DFT results

tetragonal MgTaN2 [I41/amd] by r2SCAN → net spin moment 0.0 Bohr magnetons per atom
tetragonal TaBO4 [I41/a] by HSE06 → calculated minimum vertical gap between the valence and conduction bands 4.91 eV
rhombohedral Ti2Os3Sb2 [R3m] by r2SCAN → D_calc 12.65 g cm⁻³, decomposition energy ΔE_d (compound minus competing phases) 131 meV/atom, cohesion energy 5.90 eV per atom
cubic Sr3PbS4 [Pm-3m] by r2SCAN → V/N 27 Å³ per atom
Rb2Sn2O3 [R-3m] by r²SCAN+rVV10 → formation energy from the elements -1.6 eV per atom
rhombohedral Ti6C [R-3m] by r2SCAN → formation energy from the elements -0.3 eV per atom
hexagonal RbBaYF6 [P-6], temperature: 300 by Boltzmann equation in PET-MAD, on a structure that the potential relaxed and DFT didn't → off-diagonal share of the lattice thermal conductivity at 300 K in an MLIP-based BTE calculation 15 %, fraction of the scattering of heat-carrying phonons arising from four-phonon (4ph) processes at 300 K in a Boltzmann transport calculation with a machine learning interatomic potential (MLIP) 10 %, mean free path above which phonons carry half of the heat at 300 K (Boltzmann transport, machine-learned potential) 8.9 nm
trigonal Hg3SiS2F6 [P-3m1] by r²SCAN+rVV10 → V/N 17 Å³ per atom
trigonal Y2O2S by r²SCAN+rVV10 → D_calc 4.93 g cm⁻³, decomposition energy ΔE_d (compound minus competing phases) -111 meV/atom, cohesion energy 7.06 eV per atom [measured: density 4.9 g/cm³ (hexagonal)]
hexagonal Sc2MoC2N [P63/mmc] by phonons alone in PBEsol, at 300 K → electron mean free path at 300 K 1.2 nm
cubic In2S3 [Ia-3] by r²SCAN+rVV10 → formation energy from the elements -0.7 eV per atom [measured: In2S3 (I41/amd): formation enthalpy -355.6 kJ/mol, or -0.7371 eV/atom (298 K)]
Hg4SiO4 [I41/a] by r2SCAN → formation energy from the elements -1.2 eV per atom
tetragonal Mg2NiH4 [P41212] by r2SCAN → electron effective mass in the lightest direction 0.54 m_0, heaviest principal electron mass 2.75 m_0, DOS effective mass of electrons m_de 1.21 m_0, splitting between the lowest and next conduction bands at the conduction band minimum 0.72 eV, minimum interband spacing to the next-higher band over near-edge electron states 0.20 eV, energy of the lowest opposite-spin conduction state above the conduction band minimum 0.00 eV
tetragonal Ag4SiO4 [P42/n] by r2SCAN → DOS effective mass of electrons m_de 0.85 m_0, electron effective mass in the lightest direction 0.74 m_0, heaviest principal electron mass 1.18 m_0, splitting between the lowest and next conduction bands at the conduction band minimum 0.86 eV, hole density-of-states effective mass 2.07 m_0, lowest hole effective mass in any crystal direction 1.21 m_0
ThCr2Si2-type BaRu2As2 by r²SCAN+rVV10 → V/N 21 Å³ per atom
monoclinic SrO2 [C2/c] by r2SCAN → formation energy from the elements -2.1 eV per atom [measured: SrO2 (I4/mmm): formation enthalpy -631.4 kJ/mol, or -2.181 eV/atom (298 K)]
monoclinic Ca(OH)Br [C2/m] by r²SCAN+rVV10 → D_calc 3.22 g cm⁻³, decomposition energy ΔE_d (compound minus competing phases) -65 meV/atom, cohesion energy 4.43 eV per atom
tetragonal Cs2TeI4 [P4/mmm] by HSE06 → calculated E_g 1.9 eV
monoclinic Hg5As2I4 [Cc] by r²SCAN+rVV10 → V/N 35 Å³ per atom
InNbF6 [R-3] by r²SCAN+rVV10 → V/N 15 Å³ per atom
hexagonal Re2C [P63/mmc] by r²SCAN+rVV10 → maximum Drude plasma frequency 8.12 eV, ratio of the highest to the intermediate plasma energy ħω_p 1.6
monoclinic CsBiSb [C2/m] by r²SCAN+rVV10 → net spin moment 0.0 Bohr magnetons per atom
hexagonal ZrCoAl [P-62m] by r²SCAN, from the Fermi surface → mean free-carrier plasma frequency ω_pl 2.68 eV
rhombohedral LaAgO2 [R-3m] by r2SCAN → static dielectric constant 12